DFT results

Crystal  Space group  Case  Functional  Remark  Result
MgO  Fm-3m  N on O's site, charge 0, spin 1/2, about D3d symmetry, nucleus: Mg with 5 O at 2.07 to 2.12 Å and 1 N at 2.14 Å, 2.14 Å from the atom with the most spin, mean of 6 alike  DD-PBE0 on HSE06 geometries  -  quadrupole coupling eQVzz/h of ²⁵Mg -2.47 MHz; net spin on the atom (in its Voronoi cell) 0.012 electrons
amorphous SiO2 with 4.1 OH groups/nm²  -  surface O atom (bonded to Si, and to Si of the adsorbate; 0.3 Å below the adsorbate-free surface's top heavy atom; one of 2 alike) beside the adsorbed product of the step O-H* + O-SiMe2(NMe2)* → (O)2SiMe2* + HNMe2 (earlier: SiMe2(NMe2)2 binds at O-H and loses NMe2 as HNMe2), adsorbed at a surface density of 0.69 × 10¹⁴ per cm²  HSE06 ΔSCF on r²SCAN+rVV10 geometries  its lab check passed, but had no case like this; one small patch, and a learned potential made the glass; the surface is metastable, as it has a lower form; the product may have lower forms  core-level O 1s binding energy (from the vacuum level of the adsorbate-free surface, calibrated to one measured line) 537.96 eV; core-level O 1s binding-energy shift (relative to the substrate's own line) -0.21 eV
(benzene)(1,3-cyclohexadiene)ruthenium adsorbed on hydroxylated α-Al2O3(0001), with 15.3 bridging OH per nm²  -  molecular adsorption, coverage 0.73 nm⁻²  rev-vdW-DF2//r²SCAN+rVV10  not checked against measurements  adsorption energy (negative if bound) -0.71 eV
amorphous SiO2 containing one OH for every six silicon atoms (simulated as Si36O75H6)  -  one NH3 molecule, closest guest–host pair H···O at 1.88 Å, in one cell's bottleneck, bounded by a ring of 9 Si plus 9 O and centred 1.73 Å from the nearest atom of the glass without the guest  rev-vdW-DF2 on r²SCAN+rVV10 geometries  not checked against measurements; the glass is a bond-switching model  barrier to permeation (highest point of the easiest path through the glass, relative to the free gas) 0.37 eV; barrier to diffusion (highest point of the easiest path through the glass, relative to the lowest site) 1.08 eV
otherwise H-covered GaN(0001), strained by +1.5% in its plane  -  reaction NH3(g) + CH3* → NH2* + CH4(g) (exchange with a surface group; the molecule's H atom bonds to the surface group's C atom, and the rest of the molecule stays on the surface) at a surface Ga atom, H on three top atoms in four, a neighbouring Ga bears H, 1.08 nm² cell  ωB97M-V//r²SCAN+rVV10  not checked against measurements  activation barrier (from the adsorbed state) 1.68 eV; transition-state energy (relative to the separated reactants) -0.27 eV; reverse barrier (from the adsorbed products) 0.40 eV
Si(100)-(2×1), with one H on each dimer atom  -  reaction [C4H9O3P]H* + Hf(NMe2)4 → [C4H9O3P]Hf(NMe2)3* + HNMe2 (Hf(NMe2)4 = tetrakis(dimethylamido)hafnium) at a full inhibitor layer of butylphosphonic acid (bound by BuPO3H2 + H* → PC4H10O3* + H2; 5.1 per nm²), less one molecule per cell,, 1.18 nm² cell, gas at 10 Pa  transition-state theory on HSE06-D3(BJ)//r²SCAN+rVV10  not checked against measurements; with estimated vibrations  log10 of the net rate per site in s⁻¹, ignoring competing reactions (150 °C) -16.6; log10 of the net rate per site in s⁻¹, ignoring competing reactions (250 °C) -14.6; log10 of the net rate per site in s⁻¹, ignoring competing reactions (350 °C) -13.2
gas-phase reaction NbF4(OMe) → NbF4 + OMe  -  -  a collision-limit estimate on ωB97M-V//PBE0-D3(BJ)  not checked against measurements  log10 of an upper bound on the high-pressure rate constant in s⁻¹ (200 °C) -21.1; log10 of an upper bound on the high-pressure rate constant in s⁻¹ (300 °C) -14.1; log10 of an upper bound on the high-pressure rate constant in s⁻¹ (400 °C) -9.1
Ru(0001)-p(2×2)-O (θ = 1/4, hcp sites)  -  C atom (bonded to 3 H and N; C-N 1.40 Å; one of 3 alike) of intact adsorbed Al(NMe2)3, adsorbed at a surface density of 0.99 × 10¹⁴ per cm²  r²SCAN ΔSCF on r²SCAN+rVV10 geometries  its lab check passed, but had no case like this  core-level C 1s binding energy (from the Fermi level, calibrated to one measured line) 285.01 eV